First-principles data

| formula | space group | case | method | remark | result |
|---|---|---|---|---|---|
| a-GaZnO (Ga:Zn = 2:1) | - | Ga atom (bonded to 4 O at 1.81 to 1.91 Å), non-defective cell, melt-quench realization 1 | r2SCAN with semicore states | such values missed their lab check; a learned potential made the glass | ⁷¹Ga C_Q -21.1 MHz |
| the gas-phase dissociative electron attachment e⁻ + POCl3 → POCl2 + Cl⁻ | - | - | PBE0-D3(BJ)//ωB97X-D3(BJ) | not checked against measurements | thermodynamic energy threshold E_thr at 0 K 0.10 eV |
| the gas-phase dissociation LuMe2 → LuMe + CH3 | - | - | B2GP-PLYP-D3(BJ)//ωB97X-D3(BJ) | not checked against measurements | bond dissociation energy at 0 K 2.00 eV |
| a-InGaZnO4 (low density, 4.75 g/cc) | - | Ga atom (bonded to 4 O; 2.78 Å from the defect) at an O vacancy holding two H (charge +2; as one H on metal and a hydroxyl; the missing O was bonded to 1 Ga and 2 Zn; nearest metals Ga at 1.8 Å, Zn at 2.5 Å, Zn at 2.8 Å, In at 3.1 Å and Ga at 3.7 Å) | HSE06 on r2SCAN geometries | such values missed their lab check; a learned potential made the glass; the sign means little, as η is near 1 | ⁷¹Ga C_Q -15.5 MHz |
| the gas-phase reaction CH3CH(CH3)CH(CH3)CH3 → 2 CH3CHCH3 | - | - | a collision-limit estimate on CCSD(T)//PBE0-D3(BJ) with Lindemann falloff | not checked against measurements | upper bound on the rate constant as log10(k/s⁻¹), 300 °C, 100 Pa N2 -11.2 |
| amorphous In-Ga-Zn-O (In:Ga:Zn = 2:1:2) | - | 14 Ga atoms, non-defective cell, melt-quench realization 1 | HSE06 on r2SCAN geometries | such values missed their lab check; a learned potential made the glass | average absolute nuclear quadrupole coupling constant C_Q of ⁷¹Ga across all sites 16.1 MHz; mean gallium-71 quadrupolar coupling magnitude C_Q for the 9 atoms with 4 oxygen nearest neighbours 15.4 MHz; mean gallium-71 quadrupolar coupling magnitude C_Q for the 5 atoms with 5 oxygen nearest neighbours 17.3 MHz |
| isolated Zn⁰–Hf⁰ atom pair | - | lowest electronic state found, head-on collision, vs. center-of-mass energy | scalar-relativistic ωB97M-V | not checked against measurements; lacks spin-orbit coupling, which matters here | distance of closest approach at 1 eV 2.196 angstrom; distance of closest approach at 3 eV 1.973 angstrom; distance of closest approach at 10 eV 1.671 angstrom; distance of closest approach at 30 eV 1.381 angstrom; distance of closest approach at 100 eV 1.099 angstrom |
| 1T-Ta2CS2 | P-3m1 | r2SCAN structure | LAK + Boltzmann transport with a constant relaxation time | the same calculation in r2SCAN missed its lab check on Hall coefficients for a constant mean free path; without dispersion, so weakly bound layers or chains may lie too far apart; the mean Hall coefficient's sign depends on the scattering that is assumed; so anisotropic that a polycrystal's value can lie far from the mean; numerically unsure, as it hardly conducts in one direction | ordinary R_H (B ∥ a, B → 0, 295 K) 3.65 ×10⁻¹⁰ m³/C; ordinary weak-field Hall coefficient at 295 K with the field along the c axis (negative for electron-like carriers) -0.889 ×10⁻¹⁰ m³/C; ordinary R_H at 295 K (low-field limit, directional average, negative if electron-like) 2.13 ×10⁻¹⁰ m³/C |